Simulation summary

When a Ga atom (bonded to 4 O; 3.99 Å from the defect) at an O vacancy holding two H (charge +2; as one H on metal and a hydroxyl; the missing O was bonded to 2 In, 1 Ga and 1 Zn; nearest metals Ga at 1.7 Å, Zn at 2.0 Å, In at 2.6 Å, In at 2.9 Å and Ga at 3.1 Å) in amorphous InGaZnO4 of low density (5.53 g/cm³) is calculated with r2SCAN meta-GGA (remark: such values missed their lab check; a learned potential made the glass), the quadrupole coupling C_Q of ⁷¹Ga is -18.0 MHz and the field-gradient asymmetry η is 0.80.